DFT results

With r2SCAN, we obtain for HfRhGe (space group P-62m, #189) (r2SCAN-relaxed structure) a ρ₀λ product along a (constant mean free path approximation) of 24.4 ×10⁻¹⁶ Ω m², a ρλ along the c axis at constant λ of 13.4 ×10⁻¹⁶ Ω m² and a product of bulk resistivity and electron mean free path ρ0λ (constant λ, conductivity averaged over directions) of 19.2 ×10⁻¹⁶ Ω m².

With rev-vdW-DF2, we obtain for CH₃NH* → CH₃* + NH* on Si-terminated Mo₅Si₃(110) (remark: this method missed its lab check) a transition-state energy relative to the adsorbed reactant of 2.40 eV.

Calculations on CaPtGe2 (space group Immm) (r2SCAN structure, axes a < b < c) with r2SCAN yield an average carrier speed at the Fermi level of 6.37 ×10⁵ m/s.

With ωB97X-D3(BJ), we obtain for gaseous BBr2(SH)⁻ (doublet, anion of: dibromo(sulfanyl)borane) a B(center)–Br(ligand) distance of 2.010 Å, a B-S internuclear distance of 1.843 Å, a bond angle ∠(Br–B–Br) of 111 degrees and an angle between the B–Br and B–S bonds of 117 degrees.

Calculations on an Na atom inserted into amorphous W₂N (largest-void insertion with ionic relaxation, mean of the per-site values) with PBEsol on r2SCAN geometries (remark: not checked against measurements; a learned potential made the glass) yield an E_sol vs. bulk Na of 0.88 eV.

With PBE0-D3(BJ)//ωB97X-D3(BJ), we obtain for gaseous PtBr(CO)2 (name: bromodicarbonylplatinum) (remark: not checked against measurements) a VIE of 8.62 eV, an adiabatic ionization potential of 8.37 eV, an EA_v of 2.31 eV, an adiabatic electron affinity (EA_a) of 3.14 eV and a VDE (anion) of 3.77 eV.

With ωB97M-V/C-PCM//B3LYP-D4 with no outer waters, we obtain for the reaction of [In(NO₃)(H₂O)₅]²⁺ with NO₃⁻ in water to give [In(NO₃)₂(H₂O)₄]⁺ and H₂O (ligand, in any protonation state: nitrate) (remark: the same calculation in ωB97M-V/SMD missed its lab check) a common logarithm of the equilibrium binding constant at 25 °C of 5.1.

With transition-state theory on r2SCAN+rVV10, we obtain for tetrakis(dimethylamido)hafnium adsorbed on a full inhibitor layer of 1,2,4-triazole (bound by triazole + OH* → C2H2N3* + H2O; 4.2 per nm²) on a-HfO₂ with a surface OH coverage of 6.7 per nm² (1.19 nm² surface unit cell) (remark: not checked against measurements; one patch of a glass that a learned potential made; with estimated vibrations) an Arrhenius activation energy Ea,des for desorption of the intact molecule, T = 250 °C of 1.29 eV, a log10 of the prefactor of molecular desorption in s⁻¹ at 250 °C of 22.1, a log10 of the molecular desorption rate constant in s⁻¹ at 150 °C of 6.6, a log10 of the molecular desorption rate constant in s⁻¹ at 250 °C of 9.6 and a log10 of the molecular desorption rate constant in s⁻¹ at 350 °C of 11.6.

With harmonic transition-state theory on RPBE//rev-vdW-DF2, we obtain for the elementary step SiBr* + H* → HBr* + Si* on tetragonal MoSi₂(112) with Si termination (remark: the surface itself rearranges) a log10 of the forward rate coefficient in s⁻¹ per surface site at 200 °C, for unit coverages of the reactants of 0.3, a log10 of the forward rate coefficient in s⁻¹ per surface site at 300 °C, for unit coverages of the reactants of 2.6 and a log10 of the forward rate coefficient in s⁻¹ per surface site at 400 °C, for unit coverages of the reactants of 4.1.

With ωB97M-V//ωB97X-D3(BJ), we obtain for the gas-phase dissociation Ti(OMe)4⁺ → Ti(OMe)3⁺ + OCH3 (remark: not checked against measurements) a ΔE_diss(0 K) of 1.73 eV.

Calculations on PtCl(CO) adsorbed on Si-terminated PtSi(011) (axes b < a < c) with RPBE//rev-vdW-DF2 (remark: the same calculation in rev-vdW-DF2 missed its lab check) yield a reaction energy of formation from solid platinum and the gases CH₄, H₂O, HCl and H₂ of 0.59 eV.

Calculations on a substitutional P impurity at the O site in alpha-aluminum(III) oxide (total magnetic moment 1 μB for q = 0 and 0 μB for q = -1) with r2SCAN + one-dimensional multiphonon theory with HSE06 coupling (remark: other routes probably dominate; such values missed their lab check badly, and real capture can be far faster) yield a direct multiphonon hole capture cross-section at 300 K, charge state -1 of 5.4e-24 cm².